Simulation summary

r²SCAN run on Pd2Si (dipalladium silicide) (P31m), Zn atom occupying a Si lattice site (site 2 of 2), substitution level 1/9 (remark: doubtful) finished: substitutional energy = 1.21 eV
PET-OMat-S (machine-learned potential) run on InGaAsSb (P3m1), Sn substituting for Sb, 1 in 9 finished: substitutional energy = 0.55 eV
MACE-MPA-0 (machine-learned potential) run on Si4GeC (Pm), Ga substituting for Si (site 7 of 8), 1 in 24 finished: substitutional energy = -0.47 eV
r²SCAN run on V2MoO8, Sn substituting for V (site 2 of 2) in a sheet, 1 in 6 (remark: doubtful: it includes the strain energy of another functional's geometry) finished: substitutional energy = 5.62 eV
SevenNet-0 (machine-learned potential) run on CuO (copper monoxide) (P42/mmc), Cl atom occupying an O lattice site, substitution level 1/16 finished: substitutional energy = 1.33 eV
PBE run on Cu2FeSnS4 (copper iron tin sulphide) (Fmm2), Ga atom occupying a Sn lattice site, substitution level 1/4 (remark: doubtful: it includes the strain energy of another functional's geometry) finished: substitutional energy = -0.93 eV
rev-vdW-DF2 run on Ti4AlSi3 (I4/mmm), Ga atom occupying a Si lattice site (next to 2 Al, 2 Si and 8 Ti), substitution level 1/12 (remark: doubtful: it includes the strain energy of another functional's geometry) finished: substitutional energy = 0.14 eV
r²SCAN run on Al4PAs2Sb (P-42m), N substituting for P, 1 in 8 finished: substitutional energy = 0.52 eV
PET-OMat-S (machine-learned potential) run on Ba2NaAgCu2O4 (P-1), Pd atom occupying a Cu lattice site (6-fold site), substitution level 1/6 finished: substitutional energy = 0.87 eV
MACE-MPA-0 (machine-learned potential) run on B31 nickel monosilicide, Al atom occupying a Si lattice site, substitution level 1/16 finished: substitutional energy = -0.06 eV
PBE+D3(BJ) run on NbWSe2Te2 (P-6m2), In atom occupying a W lattice site, substitution level 1/4 finished: substitutional energy = 2.60 eV
PBE run on Ti6CN5 (P2/m), Mo atom occupying a Ti lattice site (site 2 of 4), substitution level 1/12 finished: substitutional energy = 2.94 eV
r²SCAN run on marcasite FeS2 (Pnnm), Cl substituting for S, 1 in 16 (remark: doubtful: it includes the strain energy of another functional's geometry) finished: substitutional energy = 1.10 eV
PET-OMat-S (machine-learned potential) run on TaWS4 (P-6m2), La atom occupying a Ta lattice site, substitution level 1/4 (remark: doubtful: it includes the strain energy of another functional's geometry) finished: substitutional energy = 1.74 eV
LDA run on TiNbB2 (Amm2), Mo substituting for Nb, 1 in 7 (remark: doubtful: it includes the strain energy of another functional's geometry) finished: substitutional energy = -0.04 eV
LDA run on LiGa3 (Pm-3m), Zr atom occupying a Li lattice site, substitution level 1/8 (remark: doubtful: it includes the strain energy of another functional's geometry) finished: substitutional energy = -1.02 eV
PET-OMat-S (machine-learned potential) run on NbWS3Se (P3m1), vanadium atom occupying a Nb lattice site, substitution level 1/4 (remark: doubtful: it includes the strain energy of another functional's geometry) finished: substitutional energy = 0.30 eV
PBEsol run on YAlPAs (Pmm2), Te atom occupying a P lattice site, substitution level 1/8 finished: substitutional energy = 0.14 eV
PBE run on ordered AlP0.5As0.25Sb0.25 (R3m), Te atom occupying a Sb lattice site, substitution level 1/4 finished: substitutional energy = 0.13 eV
PET-OMAD-S (machine-learned potential) run on Zn3S2Se (Imm2), Cd atom occupying a Zn lattice site (next to 2 S and 2 Se), substitution level 1/15 finished: substitutional energy = 0.45 eV
PET-OMat-S (machine-learned potential) run on LaB6 (lanthanum hexaboride) (Pm-3m), Ba atom occupying a La lattice site, substitution level 1/8 finished: substitutional energy = 1.04 eV
PBE run on ordered Ge0.125Si0.875 (Pm), In atom occupying a Ge lattice site (site 2 of 2), substitution level 1/4 (remark: doubtful: it includes the strain energy of another functional's geometry) finished: substitutional energy = 1.20 eV
MACE-MPA-0 (machine-learned potential) run on ordered In0.6Al0.4N (R3m), Ti atom occupying an In lattice site (site 2 of 3), substitution level 1/12 finished: substitutional energy = -3.65 eV
r²SCAN run on L12 YPt3 (Pm-3m), Co substituting for Pt, 1 in 24 (remark: doubtful: it includes the strain energy of another functional's geometry) finished: substitutional energy = 1.98 eV